Calculated properties

## Sn6NiDy2 [Cmmm], (0 0 1) surface plane, terminated by Dy2Sn2 over NiSn4
r2SCAN meta-GGA results
electron work function: 3.60 eV

## tantalum hemicarbide (Ta2C) [Pnma], (1 0 1) surface plane, terminated by Ta over Ta and Ta
r2SCAN meta-GGA results
electron work function: 3.86 eV

## RuNbO4 [I41md], (101) surface, ending in Ru over O
r2SCAN meta-GGA results
electron work function: 4.22 eV

## orthorhombic SRO, (1 0 0) surface plane, terminated by 2 O over Sr
r2SCAN meta-GGA results
electron work function: 4.38 eV
lab value: SrRuO3 (Pnma): work function = 5.3 eV

## Ta2Y5O12 [C2/m], (1 0 0) surface plane, terminated by Y over Y and 2 O
r2SCAN meta-GGA results
electron work function: 1.48 eV

## Cr4GeTe8 [F-43m], (111) surface, ending in Ge over 4 Te
r2SCAN+rVV10 results
electron work function: 5.41 eV

## PtAgAsS2 [Cmc2_1], (0 0 1) surface plane, terminated by As over AgPt
r2SCAN meta-GGA results
electron work function: 5.07 eV

## Ga2Rh3Sc [P-3m1], (0001) surface plane, terminated by Ga over Rh
r2SCAN meta-GGA results
electron work function: 4.99 eV